First-principles data

DFT-LDA gives Ge9Sn2Si (Cm) (+1.5% uniaxial strain along [001], other dimensions held) a density of states N(E) averaged over approximately E_F ± 0.4 eV of 0.059 states/eV per atom, a strain energy of 2.117 meV atom⁻¹ and an axial stress under uniaxial loading (tensile positive) of 1.856 GPa. LAK predicts that hexagonal Al9 Co2 K1 (P6/mmm) has a density of states N(E) averaged over approximately E_F ± 0.4 eV of 0.265 states/eV per atom. DFT-LDA predicts that orthorhombic ordered Hf0.25Zr0.25Ti0.5GeSi (C222) has a density of states N(E) averaged over approximately E_F ± 0.4 eV of 0.367 states/eV per atom. GGA-PBE gives hexagonal Al3 C4 Ti2 (P6_3/mmc) ((11-20)-plane biaxial strain: +0.5%) a density of states N(E) averaged over approximately E_F ± 0.4 eV of 0.165 states/eV per atom, a strain energy of 0.626 meV atom⁻¹ and a mean biaxial stress (tension positive) of 1.905 GPa. optB88-vdW predicts that monoclinic C1 N2 Zr3 (C2/m) has a density of states N(E) averaged over approximately E_F ± 0.4 eV of 0.280 states/eV per atom and an energy relative to the C2/m ordering with 50% unlike pairs of -2.785 meV atom⁻¹. optB88-vdW gives Fe3Co4Ni2Si3 (P-3m1) a density of states N(E) averaged over approximately E_F ± 0.4 eV of 0.959 states/eV per atom, a spin polarization ratio near the Fermi energy of -52.00 % and a largest local spin magnetic moment μ_spin of 2.718 μ_B. GGA-PBEsol predicts that trigonal Al2 C4 Nb3 Ti3 (P3m1) (+1.5% (0001) biaxial strain, out-of-plane dimension fixed) has a density of states N(E) averaged over approximately E_F ± 0.4 eV of 0.337 states/eV per atom, a strain energy of 7.765 meV atom⁻¹ and a mean biaxial stress (tension positive) of 6.488 GPa. r2SCAN meta-GGA predicts that orthorhombic Hf1 O4 V1 (Pmc2_1) has a density of states N(E) averaged over approximately E_F ± 0.4 eV of 0.141 states/eV per atom, a spin polarization ratio near the Fermi energy of 98.22 % and a largest local spin magnetic moment μ_spin of 1.061 μ_B. DFT-LDA predicts that monoclinic C1 Hf4 N1 (P2/c) has a density of states N(E) averaged over approximately E_F ± 0.4 eV of 0.455 states/eV per atom. r2SCAN meta-GGA gives orthorhombic Nb1 O6 Sb2 (Pbca) a density of states N(E) averaged over approximately E_F ± 0.4 eV of 0.262 states/eV per atom. PW91 predicts that MnNiO2 (Fd-3m) (remark: not the ground state; doubtful) has a density of states N(E) averaged over approximately E_F ± 0.4 eV of 0.820 states/eV per atom and a spin polarization ratio near the Fermi energy of -16.27 %. GGA-PBEsol gives hexagonal C2 Mn1 Mo1 (P6_3/mmc) (at 3 gigapascals) a density of states N(E) averaged over approximately E_F ± 0.4 eV of 0.512 states/eV per atom.